DFT results

HSE06 gives Cu1 Pt4 Rh5 Ru10 (No. 156) (far configuration) (remark: doubtful: it includes the strain energy of another functional's geometry) an energy of the pair relative to the two isolated defects of -0.024 eV.